Calculated properties

the reaction BH2N(C(CH3)(NCH3))(CH3)* → Me-amd* + BH2* on Ru(10-11), Me-amd: N,N'-dimethylacetamidinate; rev-vdW-DF2; B–N distance in the transition state, breaking bond: 2.35 Å; abs(ν_imag) at the TS, rigid slab: 253 cm-1; Q_ads^TS (Bader, net): -0.77 e; ZPE(TS) − ZPE(reactant state): -0.10 eV